[r²SCAN+rVV10] a-Ge–Se–S (8 at.% Ge, 61 at.% Se and 31 at.% S) (remark: a learned potential made the glass): density ρ = 3.590 g/cm³, E = 11.9 GPa, average CN = 2.16, mean bond length = 2.282 angstrom, energy of formation from the elements = 0.0211 eV/atom
[r²SCAN+rVV10] a-SbTe (atomic ratio Sb:Te = 50:50) (remark: a learned potential made the glass): density ρ = 5.914 g/cm³, E = 20.7 GPa, energy of formation from the elements = 0.0294 eV/atom
[r²SCAN+rVV10] amorphous La55Zr31Nb14 oxide (remark: a learned potential made the glass): density ρ = 5.771 g/cm³, E = 97.2 GPa, cation coordination number (mean) = 6.56, mean bond length = 2.318 angstrom, energy of formation from the elements = -3.61 eV/atom
[r²SCAN with HSE06's shift] a-GaGeSbTe (atomic ratio Ga:Ge:Sb:Te = 30:20:20:30) (remark: a learned potential made the glass; this method failed a lab check: Tauc gap, between like materials): computed Eg (Tauc) = 0.469 eV